Crystal, Space group, System, Theory, Remark, Surface energy per unit area [J/m^2], experimental value
omega-zirconium, #191, "(0001) surface plane, 14.5 Å film", DFT-LDA, doubtful: it includes the strain energy of another functional's geometry, 2.21, "Zr (α (hcp), P63/mmc): mean surface energy = 1.9 J/m²"
rock-salt sodium fluoride, #225, "(001) surface plane, 11.3 Å film", r2SCAN+D3(BJ), doubtful: it includes the strain energy of another functional's geometry, 0.53, -
ScInO3, #12, "(001) surface plane, 13.1 Å film", BLYP, doubtful: it includes the strain energy of another functional's geometry, 0.57, -
ordered PtGe0.5Si0.5, #31, "(100) surface plane, 7.3 Å film", r²SCAN, -, 1.39, -
molybdenum monoboride, #141, "(110) surface plane, 5.5 Å film", SevenNet-0 (machine-learned potential), -, 2.29, -
CdZn2Hg3S3Se3, #157, "(10-10) surface plane, 6.2 Å film", GGA-PBEsol, -, 0.28, -
MoSi2-type Hf2Cu, I4/mmm, "(110) surface, 8.8 Å film", GGA-PBE, doubtful: it includes the strain energy of another functional's geometry, 1.96, -
AlCuTi2, #47, "(110) surface plane, 4.6 Å film", DFT-LDA, doubtful: it includes the strain energy of another functional's geometry, 2.00, -
VZrSi, #129, "(100) surface plane, 11.1 Å film", GGA-PBE, -, 2.45, -
antifluorite dipotassium monosulfide, -, "(111) surface plane, 8.3 Å film", DFT-LDA, -, 0.23, -
FeLiSSe, #156, "(11-20) surface plane, 5.3 Å film", r²SCAN, doubtful, 0.19, -
cobalt monoboride, #62, "(010) surface plane, 9.1 Å film", GGA-PBEsol, -, 3.48, -
MoHfN2, #58, "(100) surface plane, 10.1 Å film", DFT-LDA, doubtful: it includes the strain energy of another functional's geometry, 2.63, -
CoAl2, I4/mmm, "(001) surface, 4.1 Å film", EAM (force field), -, 1.24, -
α-quartz BeF2, P3121, "(0001) surface, 8.8 Å film", DFT-LDA, doubtful: it includes the strain energy of another functional's geometry, 1.35, -
WMo2Si6, C222, "(001) surface, 13.2 Å film", GGA-PBEsol, -, 2.21, -
MnCoNi2, Pmmm, "(110) surface, 8.1 Å film", MEAM (force field), not the ground state, 1.59, -
W3Ta2Ti, #10, "(100) surface plane, 11.2 Å film", r²SCAN, doubtful: it includes the strain energy of another functional's geometry, 3.40, -
ZrS, P63/mmc, "(10-10) surface, 8.7 Å film", DFT-LDA, doubtful: it includes the strain energy of another functional's geometry, 1.54, -
ordered Hf0.25Zr0.75O2, #71, "(001) surface plane, 10.4 Å film", MACE-MPA-0 (machine-learned potential), -, 0.89, -
CdPbSSe, #160, "(11-20) surface plane, 4.0 Å film", PET-MAD-S 1.6 (machine-learned potential), -, 0.17, -
CuPt-ordered GaAs0.5Sb0.5, #160, "(11-20) surface plane, 8.3 Å film", DFT-LDA, doubtful: it includes the strain energy of another functional's geometry, 0.65, -
aluminum orthoniobate, #60, "(010) surface plane, 11.3 Å film", GGA-PBEsol, -, 1.15, -
alpha-NaFeO2-type SrHfN2, R-3m, "(11-20) surface, 6.6 Å film", PW91, doubtful: it includes the strain energy of another functional's geometry, 1.42, -
antifluorite Li2S, Fm-3m, "(111) surface, 9.9 Å film", DFT-LDA, doubtful: it includes the strain energy of another functional's geometry, 0.45, -
AgCd, Pm-3m, "(110) surface, 11.7 Å film", r²SCAN, -, 0.81, -
rock-salt InN, Fm-3m, "(001) surface, 11.8 Å film", GGA-PBE, -, 0.74, -
ordered CdS0.75Se0.25, #8, "(010) surface plane, 10.6 Å film", GGA-PBE, -, 0.29, -
LiCrSSe, R3m, "(11-20) surface, 7.2 Å film", PET-OMat-S (machine-learned potential), -, 0.72, -
Al3PtCoNi, #99, "(110) surface plane, 4.1 Å film", PET-OMat-S (machine-learned potential), -, 1.66, -
InGaPAs, P3m1, "(11-20) surface, 6.2 Å film", GGA-PBE, -, 0.52, -
chalcopyrite copper aluminum selenide, -, "(110) surface plane, 5.9 Å film", MACE-MPA-0 (machine-learned potential), -, 0.34, -